Compound & Case & Theory & Remark & Result \\
\hline
Ru_Mo in free-standing monolayer 2H-MoTe$_{2}$ & - & dielectric-dependent range-separated hybrid r2SCAN & such values missed their lab check & (0/+) CTL above the VBM 0.75 eV; (0/+) CTL below the CBM 1.15 eV; ε(+1/0) − E$_{vac}$ -4.65 eV; (-/0) CTL above the VBM 1.43 eV; (-/0) CTL below the CBM 0.47 eV; ε(0/-1) − E$_{vac}$ -3.97 eV \\
amorphous In-Ga oxide (In:Ga = 1:2) & O atom (bonded to 2 In and 1 Ga; 3.58 Å from the defect) at interstitial H (charge -1; as a hydroxyl; nearest metals In at 2.4 Å, In at 2.7 Å, In at 2.7 Å, In at 2.8 Å and In at 3.0 Å) & HSE06 on r2SCAN geometries & such values missed their lab check; a learned potential made the glass; it may ionize in a larger cell; metals trap two of the electrons, and in HSE06 such forms are almost never as stable as charge +1; includes a lasting rearrangement of the glass & ¹⁷O C_Q 4.09 MHz \\
the reaction 4/3 Al(C2H5)3(g) + NiCp(NO)(g) → NiAl(s) + 1/3 AlCp(g) + 2/3 CpH(g) + 4 C2H4(g) + 5/3 H2(g) + NO(g) & - & rev-vdW-DF2 & this method missed its lab check, putting depositions too far uphill & electronic contribution to the reaction energy 3.49 eV; reaction free energy at 200 °C with each gas at 1 bar -0.47 eV; reaction free energy at 300 °C with each gas at 1 bar -1.17 eV; reaction free energy at 400 °C with each gas at 1 bar -1.87 eV \\
HfO$_{2}$/SiO$_{2}$/(001) Si heterostructure & O atom (bonded to 2 Si at 1.64 Å with an angle of 149°; 1.6 Å from the defect's centre; at the Si/SiO2 interface at the channel's lower face) at a Si dangling bond (backed by two Si and one O) (charge 0; spin moment 1 μB; 0.5 Å into the Si from the Si/SiO2 interface at the channel's lower face) in a stack & r2SCAN ΔSCF on HSE06 geometries & atoms' shifts narrowly missed their lab check; one small model of the interface; the mean of any spin-split line & O 1s core-level shift (CLS) referenced to the same atom in the defect-free cell -0.09 eV \\
tetragonal P42/nmc ZrO$_{2}$ with Be substituting 3.12% of the cation sites and charge-compensating vacancies on 1.56% of the O sites & Zr$_{31}$BeO$_{63}$ SQS supercell, one configuration, matched to the polar phase's (111) plane at +2% biaxial strain, own lowest-energy orientation & LDA & not checked against measurements; the tetragonal cell is distorted, and is tetragonal only on average & average ion-clamped dielectric constant ε$_{∞}$ 5.40 \\
α-cristobalite SiO$_{2}$(101) surface with 4.9 single silanol groups per nm² & Cl atom (in C3H7Cl2Si; bonded to Si; accepting an H bond from O; one of 2 alike) of the adsorbed product of the step O-H* + Si(nPr)Cl3 → O-Si(nPr)Cl2* + HCl, θ = 0.61 nm⁻² & PBEsol ΔSCF on r2SCAN+rVV10 geometries & not checked against measurements; the product may have lower forms & core-level Cl 2p3/2 binding-energy shift (relative to Cl bonded to Si in gaseous Si(nPr)Cl3) -0.40 eV \\
bond-breaking step Si$_{2}$H$_{6}$* → SiH$_{3}$SiH$_{2}$* + H* on chlorine-precovered molybdenum (110), 8.9 Cl nm⁻² & surface cell area 1.12 nm² & harmonic transition-state theory on rev-vdW-DF2 & this method missed its lab check on clean surfaces' barriers; an adsorbed state may be short-lived; the layer rearranges into a higher form than its reference, and a lower one may exist; the barrier may be far too high, as the top wasn't joined to the reactant; getting through the layer probably has a higher barrier; no saddle, as the path falls straight to the products & log10(k$_{1}$/s⁻¹), forward step, T = 200 °C 4.4; log10(k$_{1}$/s⁻¹), forward step, T = 300 °C 5.4; log10(k$_{1}$/s⁻¹), forward step, T = 400 °C 6.1 \\
bare TiN(100) surface & reaction Hf(NMe2)4 → C8H23HfN4* + H* (by C-H scission, on the surface's metal atoms; Hf(NMe2)4 = tetrakis(dimethylamido)hafnium) at a full inhibitor layer of pyridine (bound by pyridine → C5H4N* + ½ H2; 4.5 per nm²), less one molecule per cell,, 1.78 nm² supercell & r2SCAN+rVV10 & not checked against measurements; a higher saddle may lie on the way & E$_{TS}$ − E(separated reactants) 1.66 eV; ΔE‡ shift of the TS level by the inhibitor (inhibited − uninhibited, best site on each) 3.72 eV \\